Computed values

initially bare Ru(10-10), after adsorbing 6.5 I per nm², removal of one surface atom as RuI4(g), 0.92 nm² cell by r2SCAN+rVV10 (remark: not checked against measurements; an upper bound; its electronic state is in doubt; r2SCAN+rVV10's magnetism here may be an artefact) → removal energy (at the easiest site found, with any ligands taken from the surface) 10.93 eV
initially clean GaAs(110) after adsorption of 13.3 H atoms per nm², removal of one surface atom as AsH3(g), periodic surface cell, 1.35 nm² in area by r2SCAN+rVV10 (remark: not checked against measurements; a rebuilt layer, which a real surface needn't reach; an upper bound) → removal energy (at the easiest site found, with any ligands taken from the surface) 0.35 eV
initially clean ZrN(100) after adsorption of 2.4 O atoms per nm², removal of one surface atom as ZrO2(g), periodic surface cell, 0.84 nm² in area by r2SCAN+rVV10 (remark: not checked against measurements; a rebuilt layer, which a real surface needn't reach; an upper bound) → removal energy (at the easiest site found, with any ligands taken from the surface) 7.21 eV
α-quartz SiO2(10-10) with 7.6 vicinal silanols per nm², after adsorbing 6.1 HCl per nm², removal of one surface atom as H2O(g), 1.31 nm² cell by r2SCAN+rVV10 (remark: not checked against measurements; an upper bound) → removal energy (at the easiest site found, with any ligands taken from the surface) 0.99 eV